First-principles data

* Σ51 (117)[1-10] symmetric tilt grain boundary in rock-salt TiN: r²SCAN (remark: not checked against measurements) work of separation relative to the crystal's relaxed free surfaces 1.64 J m-2, Griffith work of fracture of the perfect crystal on the boundary planes 4.05 J m-2
* Σ93 (825)[11-2] symmetric tilt grain boundary in fcc Al: r²SCAN (remark: not checked against measurements) work of separation relative to the crystal's relaxed free surfaces 1.59 J m-2, Griffith work of fracture of the perfect crystal on the boundary planes 2.22 J m-2
* (30-31)[1-210] symmetric tilt grain boundary in hcp Re: r²SCAN (remark: not checked against measurements; may depend on the cell's size) work of separation relative to the crystal's relaxed free surfaces 5.13 J m-2
* Σ51 (117)[1-10] symmetric tilt grain boundary in CsCl-type RuAl: r²SCAN (remark: not checked against measurements) work of separation relative to the crystal's relaxed free surfaces 3.99 J m-2, Griffith work of fracture of the perfect crystal on the boundary planes 5.54 J m-2
* twin boundary on (31-43) in hcp Hf: r²SCAN (remark: not checked against measurements; may depend on the cell's size; the boundary is a wide layer) work of separation relative to the crystal's relaxed free surfaces 3.23 J m-2
* the Σ5 (001) twist grain boundary in diamond-cubic Ge: r²SCAN (remark: not checked against measurements) work of separation relative to the crystal's relaxed free surfaces 2.49 J m-2, Griffith work of fracture of the perfect crystal on the boundary planes 3.20 J m-2
* Σ5 (790)/(11 -3 0)[001] asymmetric tilt grain boundary in bcc W: r²SCAN (remark: not checked against measurements) work of separation relative to the crystal's relaxed free surfaces 5.00 J m-2, Griffith work of fracture of the perfect crystal on the boundary planes 7.91 J m-2
* Σ5 (210)[001] symmetric tilt grain boundary in β-Sn: r²SCAN (remark: not checked against measurements; r2SCAN puts another bulk phase lower) work of separation relative to the crystal's relaxed free surfaces 0.82 J m-2
* asymmetric Σ3 [1-10] tilt boundary in NaCl-type MgO with (55-7) of one grain facing (-1-13) of the other: r²SCAN (remark: not checked against measurements) work of separation relative to the crystal's relaxed free surfaces 5.11 J m-2, Griffith work of fracture of the perfect crystal on the boundary planes 7.58 J m-2
* Σ39 (752)[-111] symmetric tilt grain boundary in bcc Nb: r²SCAN (remark: not checked against measurements) work of separation relative to the crystal's relaxed free surfaces 3.73 J m-2, Griffith work of fracture of the perfect crystal on the boundary planes 4.82 J m-2
* the Σ17 (223)[1-10] symmetric tilt grain boundary in rock-salt ZrN: r²SCAN (remark: not checked against measurements) work of separation relative to the crystal's relaxed free surfaces 3.33 J m-2, Griffith work of fracture of the perfect crystal on the boundary planes 5.31 J m-2
* the Σ19 (331)[1-10] symmetric tilt grain boundary in rock-salt TaC: r²SCAN (remark: not checked against measurements) work of separation relative to the crystal's relaxed free surfaces 5.26 J m-2, Griffith work of fracture of the perfect crystal on the boundary planes 7.25 J m-2
* (31-41) TB in WC (WC type): r²SCAN (remark: not checked against measurements) work of separation relative to the crystal's relaxed free surfaces 4.73 J m-2, Griffith work of fracture of the perfect crystal on the boundary planes 8.44 J m-2
* Σ3(771)/(113)[1-10] asymmetric tilt GB in diamond cubic Si: r²SCAN (remark: not checked against measurements) work of separation relative to the crystal's relaxed free surfaces 3.10 J m-2, Griffith work of fracture of the perfect crystal on the boundary planes 3.49 J m-2
* Σ29(423) symmetric tilt grain boundary about the [11-2] axis in fcc Ag: r²SCAN (remark: not checked against measurements) work of separation relative to the crystal's relaxed free surfaces 1.55 J m-2, Griffith work of fracture of the perfect crystal on the boundary planes 2.08 J m-2
* (130) twin grain boundary in monoclinic HfO$_2$: r²SCAN (remark: not checked against measurements; a lower structure may exist) work of separation relative to the crystal's relaxed free surfaces 3.50 J m-2
* (40-45)[1-210] symmetric tilt grain boundary in hcp Ru: r²SCAN (remark: not checked against measurements) work of separation relative to the crystal's relaxed free surfaces 4.78 J m-2, Griffith work of fracture of the perfect crystal on the boundary planes 6.55 J m-2
* (10-14) twin interface in MoP (WC type): r²SCAN (remark: not checked against measurements; a lower structure may exist) work of separation relative to the crystal's relaxed free surfaces 3.94 J m-2
* Σ37 (610)[001] symmetric tilt grain boundary in fcc Au: r²SCAN (remark: not checked against measurements; a lower structure may exist) work of separation relative to the crystal's relaxed free surfaces 1.78 J m-2
* Σ3 (112)[1-10] symmetric tilt grain boundary in rock-salt TiC: r²SCAN (remark: not checked against measurements) work of separation relative to the crystal's relaxed free surfaces 6.77 J m-2, Griffith work of fracture of the perfect crystal on the boundary planes 8.77 J m-2
* Σ3 asymmetric tilt GB in fcc Ir, (44-5) plane of one grain facing (-2-27) of the other, tilt axis [1-10]: r²SCAN (remark: not checked against measurements) work of separation relative to the crystal's relaxed free surfaces 4.44 J m-2, Griffith work of fracture of the perfect crystal on the boundary planes 5.87 J m-2
* Σ3 (110) twist grain boundary in diamond-cubic C: r²SCAN (remark: not checked against measurements) work of separation relative to the crystal's relaxed free surfaces 6.30 J m-2, Griffith work of fracture of the perfect crystal on the boundary planes 10.63 J m-2
* (10-11)[1-210] symmetric tilt grain boundary in hcp Os: r²SCAN (remark: not checked against measurements) work of separation relative to the crystal's relaxed free surfaces 6.69 J m-2, Griffith work of fracture of the perfect crystal on the boundary planes 7.46 J m-2
* Σ19 (331) twin boundary in B20 CoSi: r²SCAN (remark: not checked against measurements; r2SCAN probably overstates its magnetism; the boundary was relaxed in a higher electronic state) work of separation relative to the crystal's relaxed free surfaces 3.14 J m-2
* the Σ57 (774)[1-10] symmetric tilt grain boundary in bcc Ta: r²SCAN (remark: not checked against measurements) work of separation relative to the crystal's relaxed free surfaces 4.29 J m-2, Griffith work of fracture of the perfect crystal on the boundary planes 5.77 J m-2
* (11-26)[1-100] symmetric tilt grain boundary in hcp Zr: r²SCAN (remark: not checked against measurements; r2SCAN puts another bulk phase lower; a lower structure may exist; may depend on the cell's size) work of separation relative to the crystal's relaxed free surfaces 3.23 J m-2
* (021) twin grain boundary in monoclinic ZrO$_2$: r²SCAN (remark: not checked against measurements; a lower structure may exist; may depend on the cell's size) work of separation relative to the crystal's relaxed free surfaces 2.48 J m-2
* Σ21 (111) twist grain boundary in fluorite NiSi2: r²SCAN (remark: not checked against measurements) work of separation relative to the crystal's relaxed free surfaces 1.54 J m-2, Griffith work of fracture of the perfect crystal on the boundary planes 2.27 J m-2
* the (32-53) twin boundary in WC-type TaN: r²SCAN (remark: not checked against measurements; a lower structure may exist) work of separation relative to the crystal's relaxed free surfaces 3.79 J m-2
* the Σ13 (320)[001] symmetric tilt grain boundary in rock-salt HfN: r²SCAN (remark: not checked against measurements) work of separation relative to the crystal's relaxed free surfaces 3.03 J m-2, Griffith work of fracture of the perfect crystal on the boundary planes 4.94 J m-2
* the Σ29 (520)[001] symmetric tilt grain boundary in fluorite CoSi2: r²SCAN (remark: not checked against measurements; may include another fault beside the boundary; a lower structure may exist) work of separation relative to the crystal's relaxed free surfaces 3.39 J m-2
* twin boundary on the (001) plane of β-Ga$_2$O$_3$: r²SCAN (remark: not checked against measurements) work of separation relative to the crystal's relaxed free surfaces 1.83 J m-2, Griffith work of fracture of the perfect crystal on the boundary planes 2.68 J m-2